r²SCAN+SOC predicts that the (11-20) surface plane of rhombohedral BaMg2Ag4Zn in R-3m (11.5 Å thick film) has a DOS within ~0.2 eV of EF of 0.484 states/eV per atom.

BEEF-vdW predicts that the (010) surface of Ru3CuAl8 in Immm (12.5 Å film) has a DOS within ~0.2 eV of EF of 0.224 states/eV per atom.

r²SCAN+rVV10 predicts that the (100) surface plane of monoclinic TaAu5 in C2/m (11.9 Å thick film) has a DOS within ~0.2 eV of EF of 0.395 states/eV per atom.

hybrid DFT (HSE06) predicts that the (0001) surface of Li2ZnSi in P63/mmc (8.1 Å film) has a DOS within ~0.2 eV of EF of 0.077 states/eV per atom.

DFT-LDA predicts that orthorhombic SnGe3 in Imm2 has a DOS within ~0.2 eV of EF of 0.044 states/eV per atom.

hybrid DFT (HSE06) predicts that the (100) surface plane of orthorhombic Nb3MoCN2 in Immm (8.7 Å thick film) has a DOS within ~0.2 eV of EF of 0.354 states/eV per atom.

DFT (PBEsol) predicts that the (001) surface plane of orthorhombic NbVMo3 in Cmcm (8.8 Å thick film) has a DOS within ~0.2 eV of EF of 0.769 states/eV per atom.

DFT (r2SCAN) predicts that the (100) surface plane of tetragonal CaNiSiGe2 in I4mm (4.2 Å thick film) has a DOS within ~0.2 eV of EF of 0.615 states/eV per atom.